Calculated properties

crystal, system, method, remark, result
α-cristobalite SiO2(101) with 4.9 single silanols per nm², "reaction O-TaCl4* + AlMe3 → O-TaMeCl3* + AlMe2Cl (ligand swap with a co-reactant; following O-H* + TaCl5 → O-TaCl4* + HCl; the grafted Ta is bonded to one O and one OH of the surface), 1.63 nm² cell", ωB97M-V//r2SCAN+rVV10, not checked against measurements, "activation barrier (from the adsorbed state) 0.17 eV; transition-state energy (relative to the separated reactants) -0.84 eV; reverse barrier (from the adsorbed products) 0.76 eV; overall barrier (largest rise from any state to a later one, desorption included) 1.42 eV"
"H-capped silicon (100)-(2×1) surface, one H on each atom of the dimers", "reaction Si-H* + Hf(MeCp)2Me2 → Si-Me* + HfH(MeCp)2Me (Hf(MeCp)2Me2 = dimethylbis(methylcyclopentadienyl)hafnium), 1.18 nm² cell", rev-vdW-DF2//r2SCAN+rVV10, r2SCAN+rVV10 missed its lab check on barriers; crowded by its periodic images, activation barrier (from the adsorbed state) 1.08 eV
hydroxylated α-Al2O3(0001) with 15.3 bridging OH/nm², "reaction OH* + aniline → NHPh* + H2O (surface group's replacement), 1.37 nm² cell", rev-vdW-DF2//r2SCAN+rVV10, not checked against measurements; a higher saddle may lie on the way; a lower path may exist; the product isn't quite the equation's, "activation barrier (from the adsorbed state) 2.62 eV; transition-state energy (relative to the separated reactants) 1.99 eV; reverse barrier (from the adsorbed products) 0.73 eV; overall barrier (largest rise from any state to a later one, desorption included) 3.07 eV"
otherwise clean Si(001)-2×1, "reaction SiH2Cl* → SiHCl* + H* (decomposition of an adsorbed fragment; the group's H moves to a surface Si atom that is three or more bonds from its site, and its Si atom bonds to a surface Si atom that is two bonds from its site) at the two atoms of one dimer (Ge-SiH2Cl and Ge-Cl), 2.36 nm² cell", rev-vdW-DF2//r2SCAN+rVV10, r2SCAN+rVV10 missed its lab check on barriers; a lower path may exist; other bonds change too, activation barrier 1.43 eV; reverse barrier 2.22 eV
amorphous Si3N4 with 4.3 NH2 and 4.3 NH per nm², "reaction N-H* + Hf(NEtMe)4 → N-Hf(NEtMe)3* + HNEtMe (Hf(NEtMe)4 = tetrakis(ethylmethylamido)hafnium) at a full inhibitor layer of acetic acid (bound by AcOH + NH2* → C2H3O2* + NH3; 4.3 per nm²), 1.16 nm² cell", ωB97M-V//r2SCAN+rVV10, not checked against measurements; crowded by its periodic images; its edge-sharing tetrahedra may be unusually reactive; one patch of a glass that a learned potential made; the slab has a lower form, activation barrier (from the adsorbed state) 1.79 eV
clean (100)-oriented TiN surface, "reaction Si(nPr)Cl3 → SiC3H7Cl2* + Cl* (Si(nPr)Cl3 = trichloro(propyl)silane), 1.16 nm² cell", RPBE//r2SCAN+rVV10, r2SCAN+rVV10 missed its lab check on barriers; its electronic state is in doubt, activation barrier (from the adsorbed state) 0.83 eV; transition-state energy (relative to the separated reactants) 0.94 eV
non-crystalline HfO2 with 6.7 surface OH groups per square nanometer, "reaction O-H* + HfCp2Me2 → O-Hf(C5H5)2Me* + CH4 (HfCp2Me2 = bis(cyclopentadienyl)dimethylhafnium), 1.19 nm² cell", HSE06-D3(BJ)//r2SCAN+rVV10, r2SCAN+rVV10 missed its lab check on barriers; one patch of a glass that a learned potential made, activation barrier (from the adsorbed state) 1.03 eV; transition-state energy (relative to the separated reactants) -0.48 eV
vitreous Si4O5N2, "reaction Si-O + NH3 → Si-NH2 + H-O of one molecule with one Si-O bond, at the bond with the lowest transition state found", r2SCAN on r2SCAN+rVV10 geometries, "barely checked against measurements; a learned potential made the glass; probably about 0.2 eV too low, to judge by coupled cluster on molecules", activation barrier (from the molecule's lowest state beside the bond) 0.59 eV